DFT results

[HSE06, with r2SCAN's spin-orbit correction] BiAl3Te3 in C2221, orthorhombic, light: 520, lifetime: 1, gap: HSE06, bands: semilocal: calculated energy gap of the cell's light-absorbing material = 1.50 eV
[HSE06, with r2SCAN's spin-orbit correction] Li2Pb2S3 in C2/m: calculated energy gap of the cell's light-absorbing material = 1.18 eV
[HSE06, with r2SCAN's spin-orbit correction] MgSb2S4 in Pbam, orthorhombic: calculated energy gap of the cell's light-absorbing material = 1.87 eV
[HSE06, with r2SCAN's spin-orbit correction] Te2S6 in P21/c, monoclinic, light: 450, lifetime: 1, gap: HSE06, bands: semilocal: calculated energy gap of the cell's light-absorbing material = 2.21 eV
[HSE06, with r2SCAN's spin-orbit correction] Cd2SnGeP4 in I-4, tetragonal: calculated energy gap of the cell's light-absorbing material = 1.40 eV
[HSE06, with r2SCAN's spin-orbit correction] RhSCl in R-3m, rhombohedral: calculated energy gap of the cell's light-absorbing material = 1.85 eV
[HSE06, with r2SCAN's spin-orbit correction] SbI2Cl in P21, monoclinic: calculated energy gap of the cell's light-absorbing material = 2.44 eV
[HSE06, with r2SCAN's spin-orbit correction] AgMgCdInTe4 in I-4, light: sun, lifetime: 1, gap: HSE06, bands: semilocal: calculated energy gap of the cell's light-absorbing material = 1.34 eV
[HSE06, with r2SCAN's spin-orbit correction] Rb4PtC2I2 in C2/m, monoclinic, light: sun, lifetime: 1, gap: HSE06, bands: semilocal: calculated energy gap of the cell's light-absorbing material = 1.49 eV
[HSE06, with r2SCAN's spin-orbit correction] Ba4As2Te in Cc, monoclinic, light: 638, lifetime: 1, gap: HSE06, bands: semilocal: calculated energy gap of the cell's light-absorbing material = 1.67 eV
[HSE06, with r2SCAN's spin-orbit correction] PbMg2O4 in Imma, orthorhombic: calculated energy gap of the cell's light-absorbing material = 1.72 eV
[HSE06, with r2SCAN's spin-orbit correction and a shift set by hand] LiCdZnInTe4 in I-4, light: lamp, lifetime: 1, gap: HSE06, bands: semilocal, shift: -0.07 (remark: with an input set by hand): calculated energy gap of the cell's light-absorbing material = 1.72 eV
[HSE06, with r2SCAN's spin-orbit correction] Ga4AlAs5 in I-4, tetragonal, light: sun, lifetime: 1, gap: HSE06, bands: semilocal: calculated energy gap of the cell's light-absorbing material = 1.56 eV [measured: Al0.2Ga0.8As (alloy, F-43m): band gap 1.7 eV (film, host layers of quantum well solar cell)]
[HSE06, with r2SCAN's spin-orbit correction] Sr4PbTe4Se in R3m, rhombohedral, light: 520, lifetime: 1, gap: HSE06, bands: semilocal: calculated energy gap of the cell's light-absorbing material = 1.72 eV
[HSE06, with r2SCAN's spin-orbit correction] TlPbOI in C2/m, monoclinic, light: 405, lifetime: 1, gap: HSE06, bands: semilocal: calculated energy gap of the cell's light-absorbing material = 2.50 eV
[HSE06, with r2SCAN's spin-orbit correction] CdZn4Te5 in R3m, rhombohedral, light: 520, lifetime: 1, gap: HSE06, bands: semilocal: calculated energy gap of the cell's light-absorbing material = 1.75 eV